First-principles data

compound; symmetry; method; bulk elastic modulus [GPa]
TaSi₂C₃; P3m1, trigonal; PET-OMAD-S (machine-learned potential); 205